Calculations on IMoS [F-43m] with r²SCAN+rVV10 yield a me* of 0.70 m_0. With DFT-r2SCAN, we obtain for CdCsLaTe3 [Cmcm] a me* of 0.55 m_0. With HSE06 with spin-orbit coupling where it matters, we obtain for monoclinic NaSbS2 [C2/c] (carriers: both) a me* of 0.58 m_0. With r²SCAN+rVV10, we obtain for LiMnP [Fddd] a me* of 0.96 m_0. With r²SCAN+rVV10, we obtain for Cs2I6Ti [Fm-3m] a me* of 2.05 m_0. Calculations on Mg4Se3 [P-43m] with DFT-r2SCAN yield a me* of 0.23 m_0.